Simulation summary

With PBEsol, we obtain for neutral Zn on the Au site in Zn6Au3Ca2 (space group P31m) (33-atom simulation cell) a density of electronic states g(E) within roughly 0.4 eV on either side of the Fermi level of 0.404 states/eV per atom.

With r2SCAN, we obtain for Pd7Ca (space group Fm-3m) a density of electronic states g(E) within roughly 0.4 eV on either side of the Fermi level of 1.114 states/eV per atom.

With PBEsol, we obtain for a neutral O vacancy (3-fold site) in Ca2FeIrO6 (space group C2/m) (40-atom cell) (remark: not the ground state) a density of electronic states g(E) within roughly 0.4 eV on either side of the Fermi level of 0.570 states/eV per atom, a degree of spin polarisation around EF of -16.08 %, a M_tot per cell of 13.13 μ_B and a largest single-site spin moment (m_max) of 2.843 μ_B.

With r2SCAN, we obtain for an As atom occupying a Ni lattice site in CuAu-type PtNi (doped with 12.5% arsenic) a density of electronic states g(E) within roughly 0.4 eV on either side of the Fermi level of 0.943 states/eV per atom, a degree of spin polarisation around EF of -60.67 %, a M_tot per cell of 8.62 μ_B and a largest single-site spin moment (m_max) of 0.976 μ_B.

Calculations on an As atom occupying a P lattice site in Sc6P2Te3S (space group P-1) (on 1 of 6 sublattice sites) with r2SCAN yield a density of electronic states g(E) within roughly 0.4 eV on either side of the Fermi level of 0.453 states/eV per atom.

With optPBE-vdW, we obtain for W3ReSe8 (space group Imm2) a density of electronic states g(E) within roughly 0.4 eV on either side of the Fermi level of 0.215 states/eV per atom.

With HSE06+D3(BJ), we obtain for Bi substituting for Mo (site 2 of 2) in VMo2TaS8 (space group Pmm2) (1 in 4) (remark: doubtful: the cells may be in different spin or electronic states, so their differences needn't come from the stated change) a density of electronic states g(E) within roughly 0.4 eV on either side of the Fermi level of 0.216 states/eV per atom.

Calculations on a neutral Cu interstitial in Au2SnSb2 (space group R-3m) (35-atom cell) with PBEsol yield a density of electronic states g(E) within roughly 0.4 eV on either side of the Fermi level of 0.468 states/eV per atom.